[HSE06@PBE] AgAlMo2O8 (P2, #3), -1.5% biaxial strain in the (001) plane: calculated energy band gap = 2.59 eV
[LAK] KMgBi (P4/nmm, #129): cell volume per atom = 34.5 Å3/atom
[DFT (PBE)] ordered Sc0.5Ga0.5N (Imma, #74) (remark: doubtful: it includes the strain energy of another functional's geometry): enthalpy of formation = -0.90 eV atom⁻¹
[PBE+U] CoAl2F9 (Cmcm): magnetization M = 0.00 μB/atom
[HSE06@PBE] ordered SnS0.75Se0.25, two-dimensional structure, +2.25% biaxial strain in its plane: calculated Eg (direct) = 1.607 eV
[DFT (PBEsol)] Pb2HfTiO6 (P4/mmm, #123): calculated Eg (direct) = 2.217 eV
[MACE-MPA-0 (machine-learned potential)] ScNiSb (F-43m, #216), on the lattice of HoNiSb: min. optical phonon freq. at Γ (imag. as negative) = 158.0 cm-1
[DFT (PBE)] Sr2ZrTiO6 (P4/mmm, #123): enthalpy of formation = -3.20 eV atom⁻¹